Simulation summary

Formula, System, Theory, Remark, Result
uncovered (110) face of molybdenum, "band of the Si-H stretch of SiH bonded to four Mo (one mode per cell) at the reacting site after the step SiH2* → SiH* + H* (earlier: SiH4 dissociates at its bond to H, then the fragment gives H to the face), 1.1 nm² supercell", rev-vdW-DF2, the product may have lower forms, mean length of the stretching bonds 1.503 Å
α-cristobalite SiO2(101) surface with 4.9 single silanol groups per nm², "band of the Si-O stretch of O bonded to Hf and Si (one mode per cell) at the reacting site after the step O-H* + Hf(MeCp)2Me(OMe) → O-Hf(MeCp)2Me* + MeOH, 1.6 nm² supercell", PBEsol, the product may have lower forms, mean length of the stretching bonds 1.610 Å
uncovered (111) face of iridium, "band of the symmetric Si-C stretch of CH3 bonded to Si (one mode per cell) at the reacting site after the step SiMe3* → SiMe2* + Me* (earlier: SiMe3(NMe2) dissociates at its bond to NMe2), 1.0 nm² supercell", PBEsol, the product may have lower forms, mean length of the stretching bonds 1.887 Å
bare hexagonal La2O3(0001), "band of the antisymmetric C-H stretch of CH3 bonded to N (the lower in wavenumber of 2 such; one mode per cell) at the reacting site after the step SiMe3(NMe2) → SiMe3* + NMe2*, 1.2 nm² supercell", rev-vdW-DF2, the product may have lower forms, mean length of the stretching bonds 1.111 Å
uncovered (0001) face of ruthenium, "band of the symmetric N-H stretch of NH2 bonded to two Ru (2 modes per cell) at the reacting site after the step N2H4 → NH2* + NH2* (N2H4 dissociates at its N-N bond), 1.0 nm² supercell", PBEsol, the product may have lower forms, mean length of the stretching bonds 1.027 Å
"bare Ge(100), with buckled dimers (p(2×2))", "band of the C-H stretch of CH2 bonded to C and N (the higher in wavenumber of 2 such; one mode per cell) at the reacting site after the step Hf(NEtMe)4 → Hf(NEtMe)3* + NEtMe*, 1.3 nm² cell", rev-vdW-DF2, the product may have lower forms, mean length of the stretching bonds 1.107 Å
clean Si(001)-(2×1) surface, "band of the Si-H stretch of SiH bonded to three Si (one mode per cell) at the reacting site after the step Ge2H6(g) → Ge2H5* + H* (at neighbouring atoms of two dimers in one row (bare Si and bare Ge)), 2.4 nm² supercell", PBEsol, the product may have lower forms, mean length of the stretching bonds 1.511 Å
a-InGaZnO4 with 6.9 surface OH sites per nm², "band of the Ga-O stretch of OH bonded to Ga (one mode per cell) at the reacting site after the step O-Si(SiCl3)Cl2* + H2O → O-Si(SiCl3)Cl(OH)* + HCl (earlier: Si2Cl6 binds at O-H and loses Cl as HCl; SiCl3 = trichlorosilyl), 1.2 nm² supercell", PBEsol, "one small patch, and a learned potential made the glass; another conformer than in r2SCAN+rVV10; the product may have lower forms", mean length of the stretching bonds 1.849 Å
"AlN(10-10), with one NH2 on each top Al and one H on each top N", "band of the Al-N stretch of NH2 bonded to Al (mixed with the motion of the slab's own bonds; rock of NH2 bonded to Al; 5 modes per cell) at the reacting site after the step N-H* + HfCl4 → N-HfCl3* + HCl, 0.9 nm² cell", rev-vdW-DF2, the product may have lower forms, mean length of the stretching bonds 1.833 Å
hydroxylated alpha-Al2O3 (0001) carrying 15.3 × 10¹⁴ bridging OH/cm², "band of the Al-O stretch of OH bonded to two Al (2 modes per cell) at the reacting site after the step O-SiMe3* + ZnEt2 → O-ZnEt* + SiMe3Et (earlier: SiMe3(NMe2) binds at O-H and loses NMe2 as HNMe2), 1.4 nm² supercell", r²SCAN+rVV10, the product may have lower forms, mean length of the stretching bonds 1.820 Å; Cartesian force constant between the bond's two atoms (along the bond) 10.6 eV/Å²
"Si0.5Ge0.5(100), with OH on each dimer's Si and H on its Ge, on alternate sides of the row", "band of the Ge-H stretch of GeH bonded to three Si (one mode per cell) at the reacting site before the step O-H* + MoO2Cl2 → O-MoO2Cl* + HCl, 1.2 nm² supercell", r²SCAN+rVV10, one random arrangement of the alloy, mean length of the stretching bonds 1.544 Å; Cartesian force constant between the bond's two atoms (along the bond) 14.6 eV/Å²
"NH2/NH-terminated β-Si3N4(0001) (6.0 NH2 nm⁻², 6.0 NH nm⁻²)", "band of the antisymmetric N-H stretch of weakly hydrogen-bonded NH2 bonded to Si (7 modes per cell) at the reacting site before the step N-H* + HfI4 → N-HfI3* + HI, 1.5 nm² supercell", rev-vdW-DF2, -, mean length of the stretching bonds 1.021 Å
adsorbate-free β-Ga2O3(010) surface, "band of the Hf-O stretch of O bonded to two Ga and Hf (mixed with the Ga-O stretch of O bonded to two Ga and Hf; skeletal bend at Ga bonded to five O; one mode per cell) at the reacting site after the step HfCl4 → HfCl3* + Cl*, 1.4 nm² supercell", r²SCAN+rVV10, "other bonds also changed, which the equation doesn't show; the product may have lower forms", mean length of the stretching bonds 2.016 Å; Cartesian force constant between the bond's two atoms (along the bond) 12.7 eV/Å²; share of the named motion in the band 45 %
bare GaN(10-10), "band of the antisymmetric C-H stretch of CH3 bonded to N (mixed with the symmetric C-H stretch of CH3 bonded to N; the 3rd highest in wavenumber of 3 such; one mode per cell) at the reacting site after the step Hf(NMe2)4 → Hf(NMe2)3* + NMe2*, 1.0 nm² cell", PBEsol, the product may have lower forms, mean length of the stretching bonds 1.114 Å
uncovered (111) face of platinum, "band of the Mo-Cl stretch of Cl bonded to Mo (one mode per cell) at the reacting site after the step MoO2Cl2 → MoO2Cl* + Cl*, 1.1 nm² supercell", rev-vdW-DF2, the product may have lower forms, mean length of the stretching bonds 2.262 Å
clean (-111) surface of HfO2 in the monoclinic phase, "band of the symmetric Hf-O stretch of O bonded to two Hf (one mode per cell) at the reacting site after the step HfCl3* → HfCl2* + Cl* (earlier: HfCl4 dissociates at its bond to Cl), 1.3 nm² supercell", rev-vdW-DF2, the product may have lower forms, mean length of the stretching bonds 1.974 Å